Simulation summary

Ag4InSr2Zn3 in P-4m2, tetragonal, neutral missing zinc atom (V_Zn) (4-fold site), supercell size: 30 atoms, reference: pure elements / OFR2 (remark: doubtful: it includes the strain energy of another functional's geometry) / defect formation energy: 0.76 eV
NaAgO in Cmme, neutral Ag interstitial, 24-atom cell, from the pure elements / r2SCAN / defect formation energy: 3.03 eV
GaAl3As4 in I-42m, neutral Al vacancy (site 2 of 2), 32-atom cell, from the pure elements / WC (remark: doubtful: it includes the strain energy of another functional's geometry) / defect formation energy: 3.81 eV
Ca2Cu2AsSb in P-6m2, neutral As interstitial, 24-atom cell, from the pure elements / PBEsol / defect formation energy: 1.44 eV
SnSi8C in P1, neutral Si vacancy (site 7 of 8), 30-atom cell, from the pure elements / PBEsol / defect formation energy: 2.88 eV
InGa6As7 in R3, neutral Cu interstitial, 28-atom cell, from the pure elements / PBEsol (remark: doubtful) / defect formation energy: 1.76 eV
AuGaTe2 in P1, triclinic, neutral missing tellurium atom (V_Te) (site 4 of 4), supercell size: 32 atoms, reference: pure elements / r2SCAN+D3(BJ) / defect formation energy: 1.44 eV
Hf3TiS5Se3, neutral Se vacancy (site 1 of 3) in a sheet, 36-atom cell, from the pure elements / PET-OMat-S (machine-learned potential) / defect formation energy: 1.82 eV
Ge5Si5C2 in P1, neutral Ge vacancy (site 2 of 5), 48-atom cell, from the pure elements / PBEsol / defect formation energy: 0.51 eV
ScCoP in P31m, neutral Co vacancy, 27-atom cell, from the pure elements / rMS-RPBEl (remark: doubtful: it includes the strain energy of another functional's geometry) / defect formation energy: 0.97 eV
Al3As6Ga5P2 in Pm, monoclinic, neutral missing aluminum atom (V_Al) (site 1 of 3), supercell size: 32 atoms, reference: pure elements / PBEsol (remark: doubtful) / defect formation energy: 3.70 eV
AlIn5N6 in P3m1, trigonal, neutral aluminum antisite on the indium site (Al_In) (site 4 of 5), supercell size: 36 atoms, reference: pure elements / PBEsol / defect formation energy: -2.76 eV
Mn2W in Fd-3m, cubic, neutral tungsten antisite on the manganese site (W_Mn), 24-atom supercell, W-rich conditions / PBEsol / defect formation energy: 1.13 eV
FSeY in P4/nmm, tetragonal, neutral missing yttrium atom (V_Y), supercell size: 24 atoms, reference: pure elements / PBEsol (remark: doubtful) / defect formation energy: 7.52 eV
Ag2Fe2O5S2Sr3 in I4/mmm, tetragonal, neutral missing oxygen atom (V_O) (site 2 of 2), supercell size: 28 atoms, reference: pure elements / r2SCAN (remark: not the ground state) / defect formation energy: 3.98 eV
Si8Ti3W in C222, orthorhombic, neutral missing silicon atom (V_Si) (next to 5 Si, 4 Ti and 1 W), supercell size: 24 atoms, reference: pure elements / PET-MAD-S 1.6 (machine-learned potential) / defect formation energy: 1.68 eV
Ge2InO7Sc in C2, monoclinic, neutral missing oxygen atom (V_O) (site 1 of 4), supercell size: 33 atoms, reference: pure elements / N12 (remark: doubtful: it includes the strain energy of another functional's geometry) / defect formation energy: 3.74 eV
Ca2GeSe4Sn in P2/m, monoclinic, neutral missing tin atom (V_Sn), supercell size: 32 atoms, reference: pure elements / PBEsol / defect formation energy: 1.59 eV
CNSi2Ti4 in P-3m1, trigonal, neutral missing nitrogen atom (V_N), supercell size: 32 atoms, reference: pure elements / HSE06 (remark: doubtful: it includes the strain energy of another functional's geometry) / defect formation energy: 4.28 eV
RuRhAlSi in F-43m, neutral Al vacancy, 32-atom cell, from the pure elements / PET-OMat-S (machine-learned potential) / defect formation energy: 1.00 eV
PbSn3S4 in Pm, neutral Sn vacancy (site 1 of 3), 32-atom cell, from the pure elements / MS1 (remark: doubtful: it includes the strain energy of another functional's geometry) / defect formation energy: 1.61 eV
Ga2Mg2S5 in P-3m1, trigonal, neutral sulfur antisite on the gallium site (S_Ga), supercell size: 36 atoms, reference: pure elements / r2SCAN-L (remark: doubtful: it includes the strain energy of another functional's geometry) / defect formation energy: 3.76 eV
PtRu6 in C2/m, monoclinic, neutral carbon interstitial (C_i), 35-atom supercell, Ru-rich conditions / PBEsol / defect formation energy: 0.31 eV
Na2PdO3 in C2/m, neutral Li interstitial, 36-atom cell, from the pure elements / PET-OMat-S (machine-learned potential) / defect formation energy: -0.45 eV